TiO<sub>2</sub> (rutile phase, 8-f.u. supercell, 1 Ti replaced with Zr), single-domain (101) layer strained to match SnO<sub>2</sub> in plane, P1 symmetry, axes labeled as in ideal rutile, cell shape and volume fixed, T = 0 K; LDA (remark: the same calculation in r2SCAN+rVV10 missed its lab check; for one orientation of the dopants; the cell is polar, so this may be a frozen ferroelectric's response; undoped rutile TiO2 comes out much too soft); secant permittivity along the film normal between ±1 MV/cm 132; induced out-of-plane polarisation at a field of 1 MV/cm, in the stiffer sense 11.37 μC cm⁻²; out-of-plane W<sub>st</sub> at 1 MV/cm (stiffer field polarity) 5.63 J/cm³
perovskite cell of 4 SrTiO<sub>3</sub> units with co-substitution of 1 Sr by La and 1 Ti by Al, lowest arrangement found, (001) film clamped to the lattice of SrVO3, space group P2, pseudocubic axes a ≤ b, single domain at 0 K and fixed strain; LDA (remark: the same calculation in r2SCAN+rVV10 missed its lab check; for one orientation of the dopants; omits the quantum motion that keeps real SrTiO3 non-polar); secant permittivity along the film normal between ±1 MV/cm 59.6; induced out-of-plane polarisation at a field of 1 MV/cm, in the stiffer sense 5.15 μC cm⁻²; out-of-plane W<sub>st</sub> at 1 MV/cm (stiffer field polarity) 2.53 J/cm³
rock-salt MgO, (111) film clamped to the lattice of NbN, space group R-3m, pseudocubic axes a ≤ b ≤ c, single domain at 0 K and fixed strain; PBEsol (remark: not checked against measurements; r2SCAN+rVV10 misses the rise in permittivity seen in real (Be,Mg)O films); secant permittivity along the film normal between ±1 MV/cm 12.6; change in out-of-plane polarization from 0 to 1 MV/cm 1.02 μC cm⁻²; out-of-plane energy storage density at 1 MV/cm 0.51 J/cm³
Ruddlesden-Popper Sr3Ti2O7 with 2 Hf for Ti in 2 formula units, lowest arrangement found, stress-free, space group Cc, the ideal Ruddlesden-Popper cell's axes a ≤ b, single domain at 0 K and fixed strain; PBEsol (remark: the same calculation in r2SCAN+rVV10 missed its lab check; the cell is polar, so this may be a frozen ferroelectric's response); ε<sub>r</sub> along b between E = −1 and +1 MV/cm 53.9; P<sub>ind</sub> along b (E = 1 MV/cm, stiffer sense) 3.64 μC cm⁻²; W<sub>st</sub> (1 MV/cm, E ∥ b, stiffer sense) 1.77 J/cm³; electric-field-induced polarisation under 1 MV/cm in the more polarisable sense of the b axis 5.73 μC cm⁻²; stored energy density ∫E dP from 0 to 1 MV/cm along b, on the softer side of the P–E curve 3.34 J/cm³
a (100) superlattice of rutile TiO2 and SnO2, 1 and 3 cation planes in turn, stress-free, space group P2, the ideal rutile cell's axes, single domain at 0 K and fixed strain; r2SCAN+rVV10 with PBEsol's Born charges and ε∞ (remark: this method missed its lab check; undoped rutile TiO2 comes out much too soft); relative permittivity perpendicular to the layers, evaluated between ±1 MV/cm 15.1; induced polarization perpendicular to the layers at E = 1 MV/cm 1.25 μC cm⁻²; energy storage density at 1 MV/cm perpendicular to the layers 0.62 J/cm³
TiO<sub>2</sub> in the rutile structure with Al on 2 of the Ti sites and 1 O site left vacant in 16 formula units, lowest arrangement found, (110) film strained 50% of the way to the lattice of RuO2, space group Cm, the ideal rutile cell's axes a ≤ b, single domain at 0 K and fixed strain; r2SCAN+rVV10 with PBEsol's Born charges and ε∞ (remark: this method missed its lab check; the rutile cell can't hold a distortion that may lower it; for one orientation of the dopants; the cell is polar, so this may be a frozen ferroelectric's response; undoped rutile TiO2 comes out much too soft); secant permittivity along the film normal between ±1 MV/cm 94.1; induced out-of-plane polarisation at a field of 1 MV/cm, in the stiffer sense 7.95 μC cm⁻²; out-of-plane W<sub>st</sub> at 1 MV/cm (stiffer field polarity) 3.89 J/cm³
perovskite SrTiO3, (111) film clamped to the lattice of SrRuO3, space group C2/c, pseudocubic axes a ≤ b ≤ c, single domain at 0 K and fixed strain; LDA (remark: the same calculation in r2SCAN+rVV10 missed its lab check; functionals disagree on whether it's polar; its symmetry isn't settled; omits the quantum motion that keeps real SrTiO3 non-polar); secant permittivity along the film normal between ±1 MV/cm 281; change in out-of-plane polarization from 0 to 1 MV/cm 24.81 μC cm⁻²; out-of-plane energy storage density at 1 MV/cm 6.56 J/cm³
TiO<sub>2</sub> in the rutile structure, (001) film at +1% biaxial strain, space group I212121, the ideal rutile cell's axes a ≤ b, single domain at 0 K and fixed strain; PBEsol (remark: the same calculation in r2SCAN+rVV10 missed its lab check; its symmetry isn't settled; undoped rutile TiO2 comes out much too soft); secant permittivity along the film normal between ±1 MV/cm 477; change in out-of-plane polarization from 0 to 1 MV/cm 42.13 μC cm⁻²; out-of-plane energy storage density at 1 MV/cm 14.50 J/cm³
Ti-site-substituted SrTiO<sub>3</sub> in the perovskite structure (1 Zr per 4 f.u.), single-domain (001) film strained to match SrRuO<sub>3</sub>, space group P1, pseudocubic frame with a ≤ b, at 0 K and constant strain; LDA (remark: the same calculation in r2SCAN+rVV10 missed its lab check; functionals give different space groups; for one orientation of the dopants; the cell is polar, so this may be a frozen ferroelectric's response; omits the quantum motion that keeps real SrTiO3 non-polar); secant permittivity along the film normal between ±1 MV/cm 47.1; induced out-of-plane polarisation at a field of 1 MV/cm, in the stiffer sense 3.70 μC cm⁻²; out-of-plane W<sub>st</sub> at 1 MV/cm (stiffer field polarity) 1.81 J/cm³
anatase TiO2 with 2 Al for Ti and 2 Sb for Ti in 8 formula units, lowest arrangement found, stress-free, space group C2/m, the ideal anatase cell's axes a ≤ b, single domain at 0 K and fixed strain; PBEsol (remark: the same calculation in r2SCAN+rVV10 missed its lab check); ε<sub>r</sub> along b between E = −1 and +1 MV/cm 33.1; ΔP<sub>b</sub> from 0 to 1 MV/cm (E ∥ b) 2.84 μC cm⁻²; stored energy density at 1 MV/cm along the b axis 1.40 J/cm³
perovskite polymorph of BaTiO<sub>3</sub>, (111) film at 0% biaxial strain, space group Cm, pseudocubic axes a ≤ b ≤ c, single domain at 0 K and fixed strain; r2SCAN+rVV10 with PBEsol's Born charges and ε∞ (remark: this method missed its lab check; functionals give different space groups; the cell is polar, so this may be a frozen ferroelectric's response); secant permittivity along the film normal between ±1 MV/cm 62.2; induced out-of-plane polarisation at a field of 1 MV/cm, in the stiffer sense 4.98 μC cm⁻²; out-of-plane W<sub>st</sub> at 1 MV/cm (stiffer field polarity) 2.48 J/cm³
rocksalt-structured MgO/BeO superlattice with (111) interfaces, single C2/m domain at 0 K, 3 then 1 cation planes repeated, cell clamped at its stress-free dimensions, pseudocubic axes c ≥ b ≥ a; r2SCAN+rVV10 with PBEsol's Born charges and ε∞ (remark: not checked against measurements; the rock-salt cell is probably only metastable; r2SCAN+rVV10 misses the rise in permittivity seen in real (Be,Mg)O films); relative permittivity perpendicular to the layers, evaluated between ±1 MV/cm 10.9; induced polarization perpendicular to the layers at E = 1 MV/cm 0.87 μC cm⁻²; energy storage density at 1 MV/cm perpendicular to the layers 0.44 J/cm³
anatase-phase TiO<sub>2</sub> with 2 Y substituted for Ti and 2 Li inserted interstitially in a cell of 8 formula units, most stable of the configurations tested, unstressed P-1 structure, axes as in ideal anatase with a ≤ b, single-domain constant-strain values at 0 K; LDA (remark: the same calculation in r2SCAN+rVV10 missed its lab check; the anatase cell is partly reconstructed); a-axis relative permittivity between −1 and +1 MV/cm 53.8; ΔP<sub>a</sub> at E = 1 MV/cm 4.67 μC cm⁻²; a-axis stored energy density U at 1 MV/cm 2.33 J/cm³
TiO<sub>2</sub> (rutile phase, 8-f.u. supercell, 1 Ti replaced with Ge), single-domain (101) layer strained to match SnO<sub>2</sub> in plane, P1 symmetry, axes labeled as in ideal rutile, cell shape and volume fixed, T = 0 K; PBEsol (remark: the same calculation in r2SCAN+rVV10 missed its lab check; the cell is polar, so this may be a frozen ferroelectric's response; undoped rutile TiO2 comes out much too soft); secant permittivity along the film normal between ±1 MV/cm 67.5; induced out-of-plane polarisation at a field of 1 MV/cm, in the stiffer sense 5.82 μC cm⁻²; out-of-plane W<sub>st</sub> at 1 MV/cm (stiffer field polarity) 2.89 J/cm³
anatase cell of 16 TiO<sub>2</sub> units in which calcium replaces 1 of the titanium atoms and fluorine replaces 2 of the oxygen atoms, most stable of the configurations tested, unstressed P-4m2 structure, axes as in ideal anatase with a ≤ b, single-domain constant-strain values at 0 K; LDA (remark: the same calculation in r2SCAN+rVV10 missed its lab check); ε<sub>r</sub> along b between E = −1 and +1 MV/cm 43.5; ΔP<sub>b</sub> from 0 to 1 MV/cm (E ∥ b) 3.77 μC cm⁻²; stored energy density at 1 MV/cm along the b axis 1.89 J/cm³
Sr-site-substituted SrTiO<sub>3</sub> in the perovskite structure (3 Ba per 4 f.u.), lowest arrangement found, (001) film at -3% biaxial strain, space group P4mm, pseudocubic axes a ≤ b, single domain at 0 K and fixed strain; PBEsol (remark: the same calculation in r2SCAN+rVV10 missed its lab check; for one orientation of the dopants; the cell is polar, so this may be a frozen ferroelectric's response; omits the quantum motion that keeps real SrTiO3 non-polar); secant permittivity along the film normal between ±1 MV/cm 22.6; induced out-of-plane polarisation at a field of 1 MV/cm, in the stiffer sense 1.88 μC cm⁻²; out-of-plane W<sub>st</sub> at 1 MV/cm (stiffer field polarity) 0.93 J/cm³
Ti-site-substituted SrTiO<sub>3</sub> in the perovskite structure (1 Si per 8 f.u.), T = 0 K, single domain, constant-strain conditions, stress-free R-3 geometry, pseudo-cubic c ≥ b ≥ a; LDA (remark: the same calculation in r2SCAN+rVV10 missed its lab check; omits the quantum motion that keeps real SrTiO3 non-polar); c-axis large-signal dielectric constant κ for a ±1 MV/cm field swing 146; polarization change ΔP along c under an applied field of 1 MV/cm 12.84 μC cm⁻²; c-axis energy storage density (ESD) at 1 MV/cm 5.61 J/cm³
Mg-substituted anatase TiO<sub>2</sub> with 2 Mg on the Ti sublattice and 2 vacancies on the O sublattice per 8 f.u., most stable ordering identified (P21), optimized at zero stress, undistorted anatase axes labeled so that a ≤ b, single-domain state at 0 K and fixed strain; PBEsol (remark: the same calculation in r2SCAN+rVV10 missed its lab check; the anatase cell is probably only metastable; the anatase cell is partly reconstructed); c-axis large-signal dielectric constant κ for a ±1 MV/cm field swing 23.3; ΔP<sub>c</sub> at 1 MV/cm (E ∥ c, stiffer sense) 1.97 μC cm⁻²; stored energy density at 1 MV/cm along c (stiffer field polarity) 0.98 J/cm³; induced polarization P<sub>ind</sub> at E = 1 MV/cm (along c, softer polarity) 1.98 μC cm⁻²; U<sub>stored</sub> (E = 1 MV/cm, E ∥ c, softer polarity) 0.98 J/cm³
TiO<sub>2</sub> in the rutile structure, (001) film at 50% of the full misfit strain on RhO<sub>2</sub>, space group P42/mnm, ideal rutile axes with a ≤ b, single domain, T = 0 K, constant strain; PBEsol (remark: the same calculation in r2SCAN+rVV10 missed its lab check; undoped rutile TiO2 comes out much too soft); secant permittivity along the film normal between ±1 MV/cm 341; change in out-of-plane polarization from 0 to 1 MV/cm 30.08 μC cm⁻²; out-of-plane energy storage density at 1 MV/cm 11.91 J/cm³
anatase-type TiO<sub>2</sub> with Ti-site co-doping by 1 Zn and 2 Ta per 8 formula units, single-domain Cm phase, lowest-energy configuration sampled, clamped at its stress-free lattice, 0 K, parent anatase axes ordered a ≤ b; r2SCAN+rVV10 with PBEsol's Born charges and ε∞ (remark: this method missed its lab check); a-axis relative permittivity between −1 and +1 MV/cm 64.4; ΔP<sub>a</sub> at E = 1 MV/cm 5.62 μC cm⁻²; a-axis stored energy density U at 1 MV/cm 2.61 J/cm³
Ga-doped rutile TiO<sub>2</sub> with 1 Ga replacing Ti and 1 interstitial Li per 8 formula units, lowest arrangement found, stress-free, space group P-1, the ideal rutile cell's axes a ≤ b, single domain at 0 K and fixed strain; LDA (remark: the same calculation in r2SCAN+rVV10 missed its lab check; undoped rutile TiO2 comes out much too soft); ε<sub>r</sub> along b between E = −1 and +1 MV/cm 113; ΔP<sub>b</sub> from 0 to 1 MV/cm (E ∥ b) 9.88 μC cm⁻²; stored energy density at 1 MV/cm along the b axis 4.70 J/cm³
perovskite CaTiO3, (111) film at +2% biaxial strain, space group Pc, pseudocubic axes a ≤ b ≤ c, single domain at 0 K and fixed strain; PBEsol (remark: the same calculation in r2SCAN+rVV10 missed its lab check; seems to include a switch that may be irreversible; the cell is polar, so this may be a frozen ferroelectric's response; r2SCAN+rVV10 overestimates undoped CaTiO3's permittivity); secant permittivity along the film normal between ±1 MV/cm 304; induced out-of-plane polarisation at a field of 1 MV/cm, in the stiffer sense 26.79 μC cm⁻²; out-of-plane W<sub>st</sub> at 1 MV/cm (stiffer field polarity) 12.13 J/cm³
rutile TiO2 with 2 Ga for Ti and 1 O vacancy in 8 formula units, lowest arrangement found, (110) film at +2% biaxial strain, space group P1, the ideal rutile cell's axes a ≤ b, single domain at 0 K and fixed strain; PBEsol (remark: the same calculation in r2SCAN+rVV10 missed its lab check; for one orientation of the dopants; the cell is polar, so this may be a frozen ferroelectric's response; undoped rutile TiO2 comes out much too soft); secant permittivity along the film normal between ±1 MV/cm 57.9; induced out-of-plane polarisation at a field of 1 MV/cm, in the stiffer sense 4.94 μC cm⁻²; out-of-plane W<sub>st</sub> at 1 MV/cm (stiffer field polarity) 2.42 J/cm³
perovskite polymorph of LaScO<sub>3</sub>, pseudomorphic (110) layer, in-plane strain ε<sub>xx</sub> = ε<sub>yy</sub> = 0%, P-1, pseudocubic axes b ≥ a, one domain, constant-strain conditions at 0 K; PBEsol (remark: not checked against measurements); secant permittivity along the film normal between ±1 MV/cm 32.4; change in out-of-plane polarization from 0 to 1 MV/cm 2.78 μC cm⁻²; out-of-plane energy storage density at 1 MV/cm 1.40 J/cm³
perovskite polymorph of CaHfO<sub>3</sub>, (110) film, biaxial ε<sub>∥</sub> = -2%, SG Pnma, pc axes a ≤ b, monodomain, 0 K, const. strain; r2SCAN+rVV10 with PBEsol's Born charges and ε∞ (remark: not checked against measurements); secant permittivity along the film normal between ±1 MV/cm 23.4; change in out-of-plane polarization from 0 to 1 MV/cm 1.99 μC cm⁻²; out-of-plane energy storage density at 1 MV/cm 0.99 J/cm³
TiO<sub>2</sub> in the rutile structure with Ga on 2 of the Ti sites and 1 O site left vacant in 24 formula units, lowest arrangement found, stress-free, space group Amm2, the ideal rutile cell's axes a ≤ b, single domain at 0 K and fixed strain; LDA (remark: the same calculation in r2SCAN+rVV10 missed its lab check; the cell is polar, so this may be a frozen ferroelectric's response; undoped rutile TiO2 comes out much too soft); c-axis large-signal dielectric constant κ for a ±1 MV/cm field swing 220; polarization change ΔP along c under an applied field of 1 MV/cm 19.40 μC cm⁻²; c-axis energy storage density (ESD) at 1 MV/cm 8.43 J/cm³
anatase-type TiO<sub>2</sub> with Ti-site co-doping by 1 Pb and 2 Ta per 8 formula units, most stable ordering identified (P2), optimized at zero stress, undistorted anatase axes labeled so that a ≤ b, single-domain state at 0 K and fixed strain; PBEsol (remark: the same calculation in r2SCAN+rVV10 missed its lab check; functionals disagree on how polar it is); ε<sub>r</sub> along b between E = −1 and +1 MV/cm 43.0; P<sub>ind</sub> along b (E = 1 MV/cm, stiffer sense) 3.47 μC cm⁻²; W<sub>st</sub> (1 MV/cm, E ∥ b, stiffer sense) 1.70 J/cm³; electric-field-induced polarisation under 1 MV/cm in the more polarisable sense of the b axis 3.96 μC cm⁻²; stored energy density ∫E dP from 0 to 1 MV/cm along b, on the softer side of the P–E curve 2.01 J/cm³
TiO<sub>2</sub> in the rutile structure with Al on 2 of the Ti sites and 1 O site left vacant in 8 formula units, fully strained single-domain (101) epilayer on RuO<sub>2</sub>, lowest-energy configuration sampled, SG P1, axes as in ideal rutile, at 0 K and constant strain; PBEsol (remark: the same calculation in r2SCAN+rVV10 missed its lab check; undoped rutile TiO2 comes out much too soft); secant permittivity along the film normal between ±1 MV/cm 66.0; induced out-of-plane polarisation at a field of 1 MV/cm, in the stiffer sense 5.53 μC cm⁻²; out-of-plane W<sub>st</sub> at 1 MV/cm (stiffer field polarity) 2.69 J/cm³
anatase TiO2 with 4 In for Ti and 4 Ta for Ti in 8 formula units, lowest arrangement found, stress-free, space group P2/c, the ideal anatase cell's axes a ≤ b, single domain at 0 K and fixed strain; LDA (remark: the same calculation in r2SCAN+rVV10 missed its lab check); ε<sub>r</sub> along b between E = −1 and +1 MV/cm 12.1; ΔP<sub>b</sub> from 0 to 1 MV/cm (E ∥ b) 0.98 μC cm⁻²; stored energy density at 1 MV/cm along the b axis 0.49 J/cm³
anatase-type TiO<sub>2</sub> with Ti-site co-doping by 2 Sc and 1 Mo per 8 formula units, single-domain Cm phase, lowest-energy configuration sampled, clamped at its stress-free lattice, 0 K, parent anatase axes ordered a ≤ b; LDA (remark: the same calculation in r2SCAN+rVV10 missed its lab check); a-axis relative permittivity between −1 and +1 MV/cm 60.9; ΔP<sub>a</sub> at E = 1 MV/cm 5.30 μC cm⁻²; a-axis stored energy density U at 1 MV/cm 2.50 J/cm³
Y-doped rutile TiO<sub>2</sub> with 1 Y replacing Ti and 1 interstitial Li per 8 formula units, lowest-energy configuration found, relaxed to zero stress, space group P1, ideal rutile axes with a ≤ b, single domain at 0 K and constant strain; PBEsol (remark: the same calculation in r2SCAN+rVV10 missed its lab check; the cell is polar, so this may be a frozen ferroelectric's response; undoped rutile TiO2 comes out much too soft); c-axis large-signal dielectric constant κ for a ±1 MV/cm field swing 73.6; ΔP<sub>c</sub> at 1 MV/cm (E ∥ c, stiffer sense) 5.98 μC cm⁻²; stored energy density at 1 MV/cm along c (stiffer field polarity) 2.90 J/cm³; induced polarization P<sub>ind</sub> at E = 1 MV/cm (along c, softer polarity) 6.87 μC cm⁻²; U<sub>stored</sub> (E = 1 MV/cm, E ∥ c, softer polarity) 3.51 J/cm³
perovskite polymorph of PbTiO<sub>3</sub>, pseudomorphic (001) layer, in-plane strain ε<sub>xx</sub> = ε<sub>yy</sub> = -2%, P4mm, pseudocubic axes b ≥ a, one domain, constant-strain conditions at 0 K; LDA (remark: the same calculation in r2SCAN+rVV10 missed its lab check; the cell is polar, so this may be a frozen ferroelectric's response); secant permittivity along the film normal between ±1 MV/cm 30.1; induced out-of-plane polarisation at a field of 1 MV/cm, in the stiffer sense 2.50 μC cm⁻²; out-of-plane W<sub>st</sub> at 1 MV/cm (stiffer field polarity) 1.23 J/cm³